DFT results

## Mg4ZnGa (P4/mmm), (110) surface, 6.9 Å film
PBEsol results
theoretical electronic band gap: 0.0 eV

## clinopyroxene ZnCaGe₂O₆(001) slab, film 7.9 angstroms in thickness
LDA results
theoretical electronic band gap: 2.6 eV

## Sr3CaZn2 (P4/mmm), (110) surface, 5.5 Å film
r²SCAN results
theoretical electronic band gap: 0.0 eV

## In₃Se₂(10-11) slab (R-3m, no. 166), film 7.0 angstroms in thickness
r²SCAN results
theoretical electronic band gap: 0.0 eV